Calculations on the (10-10) facet of MgAu2Al [P6_3/mmc] (7.6 Å thick layer) with DFT (PBE) (remark: doubtful) yield a density of states N(E) averaged over approximately E_F ± 0.2 eV of 0.386 states/eV per atom.
With DFT (PBEsol), we obtain for CoCu2 [I4/mmm] a density of states N(E) averaged over approximately E_F ± 0.2 eV of 0.805 states/eV per atom, an average electron speed at the Fermi level of 3.634 10⁵ m/s, a spin polarization ratio near the Fermi energy of -62.72 % and a largest local magnetic moment (spin contribution) of 1.658 μB.
With r²SCAN+rVV10, we obtain for a film with its surfaces parallel to the (111) planes of AuGa2 (ca. 14 Å thick) (remark: doubtful) a density of states N(E) averaged over approximately E_F ± 0.2 eV of 0.339 states/eV per atom.
With DFT (PBEsol), we obtain for the (1 1 0) facet of LaSb2 [Cmce] (4.4 Å thick layer) a density of states N(E) averaged over approximately E_F ± 0.2 eV of 0.253 states/eV per atom.
Calculations on a sheet of NbMoS4 [Cm] (2 layers) with DFT (PBE) yield a density of states N(E) averaged over approximately E_F ± 0.2 eV of 0.491 states/eV per atom.
With DFT (r2SCAN), we obtain for the (100) surface of PtNiSi2 [Pmn21] (3.5 Å film) a density of states N(E) averaged over approximately E_F ± 0.2 eV of 0.693 states/eV per atom.
With DFT (r2SCAN), we obtain for MnP-type CrP a density of states N(E) averaged over approximately E_F ± 0.2 eV of 0.728 states/eV per atom.
With DFT (PBE), we obtain for the (100) surface of ScNbB2 [Pmn21] (6.3 Å film) a density of states N(E) averaged over approximately E_F ± 0.2 eV of 0.461 states/eV per atom.
Calculations on a film with its surfaces parallel to the (001) planes of CrB (ca. 9 Å thick) with DFT (r2SCAN) (remark: doubtful) yield a density of states N(E) averaged over approximately E_F ± 0.2 eV of 0.566 states/eV per atom, a spin polarization ratio near the Fermi energy of 18.41 % and a largest local magnetic moment (spin contribution) of 2.356 μB.
Calculations on LaCuGe [P63/mmc] with DFT (PBE) (remark: doubtful) yield a density of states N(E) averaged over approximately E_F ± 0.2 eV of 0.264 states/eV per atom.
Calculations on ordered Hf0.25Ti0.75 [Imm2] with revPBE yield a density of states N(E) averaged over approximately E_F ± 0.2 eV of 1.021 states/eV per atom and an average electron speed at the Fermi level of 2.723 10⁵ m/s.
Calculations on a (001) film of MoCo2B4 (about 12 Å thick, with Ni for the outermost Co) with DFT (PBEsol) yield a density of states N(E) averaged over approximately E_F ± 0.2 eV of 0.267 states/eV per atom.
Calculations on the (1 1 1) facet of B32 LiZn (14.2 Å thick layer) with revPBE (remark: doubtful: the k-mesh, or the interpolation on it, may be too coarse) yield a density of states N(E) averaged over approximately E_F ± 0.2 eV of 0.331 states/eV per atom.
Calculations on ZrLi [P4/nmm] with DFT (PBE) yield a density of states N(E) averaged over approximately E_F ± 0.2 eV of 0.852 states/eV per atom and an average electron speed at the Fermi level of 2.572 10⁵ m/s.
Calculations on the (1 0 0) facet of HfWO4 [P-1] (15.0 Å thick layer) with DFT-LDA yield a density of states N(E) averaged over approximately E_F ± 0.2 eV of 0.329 states/eV per atom.
With PBE+D3(BJ), we obtain for ordered Zr0.5Ti0.5Se2 [P2/m] a density of states N(E) averaged over approximately E_F ± 0.2 eV of 0.217 states/eV per atom.